Simulation summary

antipolar orthorhombic Pbca Hf$_{0.5}$Zr$_{0.5}$O$_2$ with a calcium cation fraction of 6.25% and a compensating oxygen-vacancy concentration of 3.12% of O sites, epitaxially strained to the (001) plane of the polar phase at +2% biaxial strain, in its own lowest-energy orientation, single Hf$_{15}$Zr$_{15}$Ca$_2$O$_{62}$ SQS by HSE06 on r2SCAN+rVV10 geometries (remark: not checked against measurements) -> calculated band gap (counting any defect levels) 5.3 eV
zincblende Al$_{0.75}$Sc$_{0.25}$N with 4.17% of the cations replaced by Ca and 4.17% of the anions by O, fully relaxed, single Al$_{34}$Sc$_{12}$Ca$_2$N$_{46}$O$_2$ SQS by DFT (r2SCAN) (remark: the same calculation in HSE06 missed its lab check) -> calculated band gap (counting any defect levels) 2.9 eV
polar orthorhombic (Pca21) Hf$_{0.5}$Zr$_{0.5}$O$_2$ with Ba on 6.25% of the cation sites and compensating vacancies on 3.12% of the O sites, (001) epitaxial film, 0% biaxial strain, alloy modeled by one Hf$_{15}$Zr$_{15}$Ba$_2$O$_{62}$ SQS, polarization reversal of 32 formula units along the lowest path found without constraints by HSE06 on r2SCAN+rVV10 geometries -> calculated band gap (at the transition state) 5.5 eV
polar orthorhombic (Pca21) ZrO$_2$ with Nd on 6.25% of the cation sites and compensating vacancies on 1.56% of the O sites, 0% biaxially strained (111) film, disorder represented by a single Zr$_{30}$Nd$_2$O$_{63}$ SQS, concerted polarization flip, polar and spacer layers exchanging roles by HSE06 on r2SCAN+rVV10 geometries (remark: 4f levels left out) -> calculated band gap (at the transition state) 5.0 eV
CaTiO$_3$ in the perovskite structure with 4 Ba and 4 Zr substituting for Ca and Ti, respectively, per 8 f.u., one special quasirandom structure, stress-free, space group P1 by DD-PBE0 on r2SCAN+rVV10 geometries (remark: not checked against measurements) -> calculated band gap 4.3 eV
antipolar orthorhombic Pbca HfO$_2$ with a scandium cation fraction of 12.5% and a compensating oxygen-vacancy concentration of 3.12% of O sites, epitaxially strained to the (001) plane of the polar phase at 0% biaxial strain, in its own lowest-energy orientation, single Hf$_{28}$Sc$_4$O$_{62}$ SQS by DFT (LDA) (remark: not checked against measurements) -> calculated band gap (counting any defect levels) 3.7 eV
a bilayer of HfSSe (S-Hf-Se from the bottom) on HfSSe (Se-Hf-S from the bottom) in AcB CbA stacking, sites lettered from the bottom, anions in capitals by HSE06 on r2SCAN+rVV10 geometries (remark: not checked against measurements) -> calculated band gap 1.4 eV
TiO$_2$:La,Li (rutile, 2 La_Ti + 2 Li_i in 8 f.u.), lowest in energy of the arrangements tried, cell shape and volume relaxed, space group P1 by HSE06 on r2SCAN+rVV10 geometries (remark: not checked against measurements; the rutile cell is partly reconstructed) -> calculated band gap 4.6 eV
layered hexagonal ZnO doped with 25 cat% Cd, held flat, in-plane lattice fixed to that of wurtzite (0001) at +2% biaxial strain, one Zn$_{36}$Cd$_{12}$O$_{48}$ special quasirandom structure by HSE06 on r2SCAN+rVV10 geometries (remark: this method missed its lab check) -> calculated band gap (counting any defect levels) 2.2 eV
Pca2₁ HfO$_2$ with 3.12% Y on cation sites and 1.56% H on anion sites, zero stress, single Hf$_{31}$YO$_{63}$H SQS, lowest-energy unconstrained switching path found, 32 f.u. reversed by HSE06 on r2SCAN+rVV10 geometries -> calculated band gap (at the transition state) 6.0 eV
antipolar orthorhombic (Pbca) HfO2 with Al on 6.25% of the cation sites and Ta on 6.25% of the cation sites, clamped to the polar phase's (001) plane at 0% biaxial strain, in its own lowest orientation, one quasi-random Hf28Al2Ta2O64 cell by DFT (r2SCAN) (remark: not checked against measurements) -> calculated band gap (counting any defect levels) 4.2 eV
wurtzite ZnO co-doped with Li (8.33% of cation sites) and B (8.33% of cation sites), fully relaxed, single Zn$_{40}$Li$_4$B$_4$O$_{48}$ SQS by HSE06 on r2SCAN+rVV10 geometries (remark: this method missed its lab check) -> calculated band gap (counting any defect levels) 2.7 eV
tetragonal (P42/nmc) HfO2 with Pr on 18.8% of the cation sites and compensating vacancies on 4.69% of the O sites, stress-free, one quasi-random Hf26Pr6O61 cell by DFT (r2SCAN) (remark: not checked against measurements; the tetragonal cell is distorted, and is tetragonal only on average; nearer to cubic than to tetragonal; 4f levels left out) -> calculated band gap (counting any defect levels) 4.4 eV
Sn-doped polar orthorhombic Hf$_{0.5}$Zr$_{0.5}$O$_2$ (Pca2₁) with Sn on 6.25% of cation sites, epitaxially strained to the (001) plane of the polar phase at 0% biaxial strain, in its own lowest-energy orientation, single Hf$_{15}$Zr$_{15}$Sn$_2$O$_{64}$ SQS by HSE06 on r2SCAN+rVV10 geometries (remark: not checked against measurements) -> calculated band gap (counting any defect levels) 5.4 eV